{"formula": "hexagonal-diamond Ge", "sg": "P63/mmc", "case": "-2% uniaxial strain along [1-100]", "xc": "GFN1-xTB (tight binding)", "calculated band gap [eV]": 0.00}
{"formula": "wurtzite AlP", "sg": "P63mc", "case": "-1.6% biaxial strain in the (0001) plane", "xc": "GLLB-SC", "calculated lowest direct band-gap energy E_dir [eV]": 4.165, "experiment": "unstrained AlP (zincblende, F-43m): smallest direct gap = 3.62 eV (298 K)"}
{"formula": "AuCuIn2S4", "sg": "I-4", "xc": "GGA-PBEsol", "calculated band gap [eV]": 0.00}
{"formula": "SrCuN", "sg": "P4_2/mmc", "xc": "GGA-PBEsol", "elastic modulus C44 [GPa]": 35.44, "Poisson's ratio from the Hill-averaged bulk and shear moduli": 0.293, "longitudinal acoustic velocity (polycrystalline average) [km/s]": 5.300, "transverse elastic wave velocity in the polycrystal [km/s]": 2.868, "Θ_D (elastic) [K]": 370.7}